{"formula": "trigonal TiMoS₃Se", "sg": "No. 156", "case": "neutral Se vacancy, periodic cell with 24 atoms", "xc": "r²SCAN+D3(BJ)", "average nearest-neighbor outward relaxation at the defect site [Å]": 0.235, "maximum host-atom displacement [Å]": 0.661}
{"formula": "monoclinic ScGa₂In₃N₆", "sg": "No. 12", "xc": "PBEsol", "cell volume per atom [A^3/atom]": 11.3}
{"formula": "orthorhombic Mg₂Zn₂S₃Te", "sg": "No. 38", "xc": "PBEsol", "reciprocal of the direction-averaged inverse hole effective mass [m_e]": 0.400}
{"formula": "orthorhombic Co₂Cu₂Al", "sg": "No. 44", "xc": "LDA", "net spin moment [μB/atom]": 0.49}
{"formula": "alpha-GeSe", "sg": "Pnma", "xc": "HSE06", "calculated energy band gap [eV]": 1.17, "measured": "band gap 1.16 eV (orthorhombic)"}
{"formula": "orthorhombic CdHgTe₂(100)", "sg": "No. 31", "case": "9.2 Å thick", "xc": "PBEsol", "E_surf [J m-2]": 0.18}
{"formula": "zincblende ZnO(110)", "case": "9.7 Å thick", "xc": "HSE06@PBE", "electron affinity χ [eV]": 4.62, "measured": "ZnO (P63mc): electron affinity 4.17 eV (from conduction band minimum versus vacuum)"}
{"formula": "hexagonal BaSn₃(0001)", "sg": "No. 194", "case": "8.1 Å thick", "xc": "PBEsol", "remark": "doubtful", "density of states N(E) averaged over approximately EF ± 0.2 eV [states/eV per atom]": 0.588}